formula, space group, system, functional, lowest optical phonon at the zone centre (negative if imaginary) [cm⁻¹]
Ba2GeO4, I4/mmm, +2% [001] uniaxial strain, PBEsol+D3, 106.2
ScAlN2, P4/mmm, -, N12, 193.1
intermetallic Nb3Rh, Pm-3n, "(001) biaxial strain, ε = -0.75%", DFT-PBEsol, 105.8
ordered Ta0.25Nb0.75C, Pm-3m, -, DFT-r2SCAN, 168.5